Calculated properties

1. WMo2Te2Se2S2 (space group P3m1): r²SCAN+rVV10 interband onset 1.11 eV, sunlight absorbed by an opaque piece 61 %, daylight through a 10 nm film 35 %, width of hyperbolic range 0.00 eV, mean interband ε2 from 800 to 2500 nm 1.7